Calculated properties

According to SevenNet-l3i5 (machine-learned potential), Sc2ZnO in R3m has a volume of 16.0 Å³ per atom.

According to PBEsol+DMFT, NiCo2Si3P6 in C2 (at a pressure of 4 GPa) has a largest lasting moment of a d shell in the paramagnet of 0.279 μB, a largest instantaneous moment of a d shell of 1.406 μB and a mass enhancement of the quasiparticles of 1.349.

According to r2SCAN+D3(BJ), TiZrBr8 in P2 (constrained to the HfZrBr8 lattice) (remark: without LO-TO splitting) has a highest zone-center phonon of 339 cm⁻¹.

At the r²SCAN level, Al3P2As in Imm2 (+0.8% biaxial strain in the (001) plane) shows a volume of 21.4 Å³ per atom.